{"compound": "Cd1 Pb5 S6", "space_group": "C2/m", "system": "bismuth-on-lead substitution (Bi_Pb) (site 3 of 3), 1-in-15 replacement", "method": "MACE-MPA-0 (machine-learned potential)", "substitutional energy [eV]": 0.46}
{"compound": "cassiterite (tin dioxide)", "system": "bromine-on-oxygen substitution (Br_O), 1-in-16 replacement", "method": "r²SCAN", "substitutional energy [eV]": 5.31}
{"compound": "Ca1 Pt7 Si2 Sr2", "space_group": "C2/m", "system": "potassium-on-strontium substitution (K_Sr), 1-in-6 replacement", "method": "r²SCAN", "substitutional energy [eV]": 1.66}
{"compound": "MgNi4P2", "space_group": "P42/mnm", "system": "Al substituting for Mg, 1 in 4", "method": "r²SCAN+SOC", "substitutional energy [eV]": 1.34}
{"compound": "AuCu I", "system": "chromium-on-copper substitution (Cr_Cu), 1-in-16 replacement", "method": "vdW-DF2", "remark": "doubtful: it includes the strain energy of another functional's geometry", "substitutional energy [eV]": 0.37}
{"compound": "Rh3 Sc1 Si7", "space_group": "R-3c", "system": "germanium-on-silicon substitution (Ge_Si) (8-fold site), 1-in-28 replacement", "method": "PBEsol", "substitutional energy [eV]": 0.45}
{"compound": "Ge3 Sc5", "space_group": "P63/mcm", "system": "vanadium-on-germanium substitution, 1-in-12 replacement", "method": "r²SCAN", "substitutional energy [eV]": 3.50}
{"compound": "Ag1 In3 Sb2 Te2", "space_group": "P-4m2", "system": "aluminum-on-indium substitution (Al_In) (next to 2 Sb and 2 Te), 1-in-12 replacement", "method": "PET-OMat-S (machine-learned potential)", "substitutional energy [eV]": -0.09}
{"compound": "Ge8SSe3Te4", "space_group": "Pm", "system": "P substituting for Te (site 4 of 4), 1 in 8", "method": "HSE06", "remark": "doubtful: it includes the strain energy of another functional's geometry", "substitutional energy [eV]": 0.89}
{"compound": "Ba2 Bi1 K1 O5", "space_group": "Immm", "system": "sulfur-on-oxygen substitution (S_O) (next to 1 Bi), 1-in-20 replacement", "method": "vdW-DF-C09", "remark": "doubtful: it includes the strain energy of another functional's geometry", "substitutional energy [eV]": 1.72}
{"compound": "InAl5N4P2", "space_group": "Cm", "system": "Fe substituting for Al (site 3 of 5), 1 in 15", "method": "HSE06", "remark": "doubtful: it includes the strain energy of another functional's geometry", "substitutional energy [eV]": 1.35}
{"compound": "Co1 Rh2 Sc4 Zn1", "space_group": "R-3m", "system": "copper-on-rhodium substitution (Cu_Rh), 1-in-8 replacement", "method": "r²SCAN", "substitutional energy [eV]": 1.43}
{"compound": "C7 Mo1 Ta6", "space_group": "C2/m", "system": "hafnium-on-tantalum substitution (Hf_Ta) (site 1 of 3), 1-in-18 replacement", "method": "PET-OMat-S (machine-learned potential)", "substitutional energy [eV]": -0.98}
{"compound": "δ-Al3Ni2", "system": "lithium-on-nickel substitution (Li_Ni), 1-in-12 replacement", "method": "AM05", "remark": "doubtful: it includes the strain energy of another functional's geometry", "substitutional energy [eV]": 1.65}
{"compound": "Ba3 Hf1 O9 Ti2", "space_group": "P-3m1", "system": "gallium-on-titanium substitution (Ga_Ti), 1-in-6 replacement", "method": "r²SCAN", "substitutional energy [eV]": 6.20}
{"compound": "Fe2CoGe", "space_group": "F-43m", "system": "Ru substituting for Fe (next to 4 Co and 4 Fe), 1 in 16", "method": "N12", "remark": "doubtful: it includes the strain energy of another functional's geometry", "substitutional energy [eV]": 1.19}
{"compound": "TiNbCSn", "space_group": "P-6m2", "system": "Pb substituting for Sn (next to 6 Nb and 6 Sn), 1 in 8", "method": "BEEF-vdW", "substitutional energy [eV]": 0.83}
{"compound": "CaPdIn", "space_group": "P31m", "system": "Au substituting for Pd (next to 3 Ca and 6 In), 1 in 9", "method": "PET-MAD-S 1.6 (machine-learned potential)", "substitutional energy [eV]": 0.20}
{"compound": "Mn5Si3-type Zr5Si3", "space_group": "P63/mcm", "system": "iron-on-zirconium substitution (Fe_Zr) (8-fold site), 1-in-20 replacement", "method": "HSE06", "substitutional energy [eV]": 1.33}
{"compound": "Mg2 Pd3 Sn3", "space_group": "P63/mcm", "system": "lead-on-magnesium substitution (Pb_Mg), 1-in-8 replacement", "method": "r²SCAN+SOC", "remark": "doubtful: it includes the strain energy of another functional's geometry", "substitutional energy [eV]": 1.58}
{"compound": "D022 niobium trialuminide", "space_group": "I4/mmm", "system": "bismuth-on-niobium substitution (Bi_Nb), 1-in-9 replacement", "method": "OFR2", "remark": "doubtful: it includes the strain energy of another functional's geometry", "substitutional energy [eV]": 5.73}
{"compound": "Bi1 In4 Te2", "space_group": "I41/amd", "system": "lead-on-bismuth substitution (Pb_Bi), 1-in-4 replacement", "method": "MS0", "remark": "doubtful: it includes the strain energy of another functional's geometry", "substitutional energy [eV]": 0.17}
{"compound": "Ba2 Li1 O6 Ru1", "space_group": "Fm-3m", "system": "strontium-on-barium substitution (Sr_Ba), 1-in-8 replacement", "method": "r²SCAN", "substitutional energy [eV]": 0.18}
{"compound": "Ge1 Si5", "space_group": "Pm", "system": "aluminum-on-germanium substitution (Al_Ge), 1-in-8 replacement", "method": "PBEsol", "remark": "doubtful", "substitutional energy [eV]": 0.57}